Calculated properties

crystal  space group  system  functional  remark  result
sapphire (aluminum oxide)  -  iron interstitial, total magnetic moment 1 μB for q = +3 and 0 μB for q = +2  DD-r2SCAN  a lower electronic state was found; the spin is unsure; such values missed their lab check  photoluminescence linewidth at 0 K for recombination of a conduction-band electron with the defect in charge state +3 0.78 eV; free-to-bound emission linewidth at 0 K (hole capture in charge state +2) 0.76 eV
diamond cubic silicon  -  substitutional selenium adjacent to substitutional bismuth, total magnetic moment 0 μB for q = +1 and 1 μB for q = 0  HISS  it has rearranged away from the named sites; such values missed their lab check  free-to-bound emission linewidth at 0 K (hole capture in charge state 0) 0.08 eV
hexagonal lanthana  No. 164  tin substitutional on lanthanum, total magnetic moment 0 μB for q = +1 and 1 μB for q = 0, metastable configuration at q = +1  HSE06  one charge is never the lowest (negative U); the host also self-traps holes; such values missed their lab check  free-to-bound emission linewidth at 0 K (hole capture in charge state 0) 0.47 eV
monoclinic hafnia  -  tungsten interstitial, total magnetic moment 1 μB for q = -3 and 0 μB for q = -4  DD-r2SCAN  one charge is never the lowest (negative U); the host also self-traps holes; such values missed their lab check  free-to-bound emission linewidth at 0 K (hole capture in charge state -4) 0.38 eV